DFT results

## Si(100)-(2×1), with one Cl on each dimer atom, etch step (*Si)2(*SiCl)SiCl + Br2(g) → (*Si)2SiBrCl + *SiBrCl (Br2 breaking the Si-Si dimer bond), 1.18 nm² cell
r2SCAN+rVV10 results
remark: not checked against measurements
E_ads of the reactant (negative if bound): -0.21 eV

## α-cristobalite SiO2(101) slab terminated by 4.9 single Si–OH groups per nm² of surface, etch step (*O)3Si(NH2) + HCl(g) → (*O)3SiCl + NH3(g) (HCl replacing NH2), supercell cross-section 1.63 nm²
HSE06-D3(BJ)//r2SCAN+rVV10 results
remark: not checked against measurements; a lower adsorbed state, with the proton already passed, may exist
E_ads of the reactant (negative if bound): -0.50 eV